Calculated properties

Crystal & System & Method & Remark & Result \\
\hline
exchange reaction WOF$_4$(g) + SiCl(CH$_3$)$_3$(g) → WOClF$_3$(g) + SiF(CH$_3$)$_3$(g) & - & ωB97M-V//ωB97X-D3(BJ) & - & Eckart κ(T) for the highest transition state at T = 100 °C 1; Eckart κ(T) for the highest transition state at T = 200 °C 1; Eckart κ(T) for the highest transition state at T = 300 °C 1; Eckart κ(T) for the highest transition state at T = 400 °C 1 \\
Si & defect pair of a substitutional Zn atom and an O interstitial defect (Zn$_{\mathrm{Si}}$–O$_{\mathrm{i}}$), μ$_{tot}$(q = -1) = 1 μB, μ$_{tot}$(q = -2) = 0 μB & r²SCAN + one-dimensional multiphonon theory with HSE06 coupling & the pair isn't bound at some charges; one vibration describes it poorly; such values missed their lab check badly, and real capture can be far faster & direct multiphonon electron capture cross-section at 300 K, charge state -1 8.8e-18 cm² \\
the aqueous cleavage of the Si-O bond of Si(OH)3-OAs(OH)2 (a cluster model of arsenic-doped oxide) by water (helped by NH3) & 3 further explicit waters, etchant at 1 mol/L, associative path & r²SCAN-D4/SMD//B3LYP-D4 & this method missed its lab check & overall free-energy barrier ΔG‡ (25 °C, largest climb from the reactants or any earlier minimum) 45.8 kJ mol⁻¹; log10 of the per-bond transition state theory rate in s⁻¹ at 25 °C in 1 M etchant 4.8 \\
gas-phase ion-pair formation e⁻ + Te(NEt2)(OH) → Te(OH)⁻ + NEt2⁺ (rearranged) + e⁻ & - & ωB97M-V//ωB97X-D3(BJ) & not checked against measurements & thermochemical threshold E$_{th}$(0 K) 5.24 eV \\